Computed values

r2SCAN+rVV10 run on demicheleite-(Br) (BiSBr) in Pnma, +2.4% uniaxial strain along [010] finished: mean electron effective mass = 0.43 m_e
PW91 run on zincblende silicon carbide, +0.75% uniaxial strain parallel to [110] (remark: doubtful: the result may have an error that comes from the set-up or the analysis) finished: mean electron effective mass = 0.29 m_e; vs experiment: unstrained SiC (zincblende, F-43m): electron mass = 0.31 m_e
DFT-PBE run on In2Ga3AlN6 in No. 156, biaxial ε∥ = -0.8%, (11-20) plane finished: mean electron effective mass = 0.11 m_e
DFT-PBE run on ordered W0.5Mo0.5O3 in No. 4, biaxial ε∥ = -2%, (001) plane finished: mean electron effective mass = 0.68 m_e
PBE+D3 run on ordered CdSe0.25Te0.75 in No. 121 finished: mean electron effective mass = 0.05 m_e
DFT-PBE run on CdTe (cadmium telluride) in No. 186 finished: mean electron effective mass = 0.06 m_e; vs experiment: CdTe (F-43m): electron mass = 0.11 m_e (298 K)
vdW-DF2 run on Pb2ZrTiO6 in P4/mmm (remark: doubtful) finished: mean electron effective mass = 0.79 m_e
DFT-PBEsol run on Mg2ZrTiO6 in P4/mmm finished: mean electron effective mass = 0.27 m_e